Compound & Symmetry & Case & Theory & Remark & Result \\
\hline
diamond cubic Si & Fd$\bar{3}$m & defect pair of a substitutional N dopant and a substitutional Sn dopant (N$_\text{Si}$–Sn$_\text{Si}$), net spin 0 μB at charge +1 and 1 μB at charge 0 & HISS + one-dimensional multiphonon theory with HSE06 coupling & such values missed their lab check badly, and real capture can be far faster & direct nonradiative multiphonon hole capture cross section at room temperature, initial charge state 0 8.1e-20 cm² \\
bixbyite In$_2$O$_3$ & - & N-for-O substitution (N$_\text{O}$), net spin 1 μB at charge 0 and 0 μB at charge -1 & r²SCAN + one-dimensional multiphonon theory with HSE06 coupling & depends on where the coupling is taken; such values missed their lab check badly, and real capture can be far faster & electron trapping cross-section at room temperature, direct multiphonon mechanism, trap charge 0 before capture 8.7e-21 cm² \\
beta-Si$_3$N$_4$ & - & defect pair of a Ge-for-Si substitution and an interstitial H atom (Ge$_\text{Si}$–H$_\text{i}$), net spin 1 μB at charge 0 and 0 μB at charge -1 & HSE06 + one-dimensional multiphonon theory & it has rearranged away from the named sites; one charge is never the lowest (negative U); such values missed their lab check badly, and real capture can be far faster & electron trapping cross-section at room temperature, direct multiphonon mechanism, trap charge 0 before capture 3.9e-24 cm²; electron trapping cross-section at 450 K, direct multiphonon mechanism, trap charge 0 before capture 4.7e-23 cm²; electron capture coefficient C$_n$ at room temperature by direct multiphonon capture, initial charge state 0 5.5e-17 cm³/s; local Arrhenius activation energy of the electron-capture cross-section σ$_n$ at about 300 K, trap charge 0 before capture 0.13 eV \\
HfZrO$_4$ & Pc & defect pair of an O vacancy and an interstitial H atom (V$_\text{O}$–H$_\text{i}$), on the O site with 2 Hf + 1 Zr neighbours at a mean 2.11 Å, net spin 0 μB at charge +3 and 1 μB at charge +2 & DD-r²SCAN + one-dimensional multiphonon theory with HSE06 coupling & one charge is never the lowest (negative U); the pair isn't bound at some charges; from an extrapolated curve; such values missed their lab check badly, and real capture can be far faster & electron trapping cross-section at room temperature, direct multiphonon mechanism, trap charge +3 before capture 7.3e-16 cm² \\